Calculated properties

crystal & symmetry & case & functional & enthalpy of formation [eV atom⁻¹] & expt. \\
\hline
LaMg5Hg2 & Immm, no. 71 & - & DFT (r2SCAN) & -0.30 & - \\
AgIn3Sb2Te2 & P-4m2 & - & r2SCAN+rVV10 & -0.26 & - \\
Li2Ba2Tl & C2/c, no. 15 & - & DFT (r2SCAN) & -0.25 & - \\
hexagonal uranium sesquinitride & - & - & DFT (r2SCAN) & -1.64 & U2N3 (Ia-3): formation enthalpy -169.4 kcal/mol, or -1.469 eV/atom (298 K, dissociation pressure) \\
Fe5GaGe2 & I4/mmm, no. 139 & - & DFT (r2SCAN) & 0.01 & - \\
CuGeAsSe & R3m & - & HSEsol & -0.23 & - \\
tin sesquioxide & P21/c, no. 14 & - & hybrid DFT (HSE06) & -1.51 & - \\
Zn2AsI & I-42d, no. 122 & - & DFT (r2SCAN) & -0.41 & - \\
pyrite-type SiN2 & - & - & DFT (r2SCAN) & -0.63 & - \\
HgCd2Te3 & Cc, no. 9 & - & r2SCAN+rVV10 & -0.39 & - \\
o-terbium manganite & - & - & r2SCAN+U & -3.06 & - \\
LaCu & Cmcm & no spin & DFT (r2SCAN) & -0.15 & - \\
HfAsTe & Immm, no. 71 & - & r2SCAN+rVV10 & -0.93 & - \\
La2Co2O3Te2 & I4/mmm, no. 139 & - & DFT (r2SCAN) & -1.99 & - \\
sanmartinite (zinc tungstate) & - & - & DFT (r2SCAN) & -2.14 & formation enthalpy -294.6 kcal/mol (sanmartinite, 298 K) \\
strontium hydroxyfluoride & P21/m, no. 11 & - & DFT (r2SCAN) & -2.81 & - \\